DFT results

Within r²SCAN+U, trigonal Cs₃SrPu₂Cl₉ (P3̄m1) is found to have a nearest-neighbour Pu–Cl distance of 2.83 angstrom, a nearest-neighbour Sr–Cl distance of 2.83 angstrom and a nearest-neighbour Cs–Cl distance of 3.96 angstrom.
Within r2SCAN meta-GGA, cubic HfPtSi (F4̄3m) is found to have a nearest-neighbour Hf–Pt distance of 2.63 angstrom and a nearest-neighbour Pt–Si distance of 2.63 angstrom.
Within r2SCAN meta-GGA, V2FeNi5 (Pbam) is found to have a shortest Ni–Ni distance of 2.48 angstrom, a nearest-neighbour V–Fe distance of 2.49 angstrom and a nearest-neighbour V–Ni distance of 2.49 angstrom.
Within r²SCAN+rVV10, triclinic C₂₅H₂₀N₂O₈ (P1) is found to have a nearest-neighbour C–H distance of 1.08 angstrom, a nearest-neighbour C–O distance of 1.21 angstrom, a nearest-neighbour O–N distance of 1.22 angstrom and a shortest C–C distance of 1.38 angstrom.